With r2SCAN+rVV10, we obtain for Ti(OiPr)4 adsorbed on a free sheet of graphene (not dissociated, surface concentration 0.68E14 cm-2) a shortest nonbonded Ti···C distance between adsorbate Ti and surface C of 3.74 angstrom and a largest change in Ti-O bond length on adsorption of -0.024 angstrom.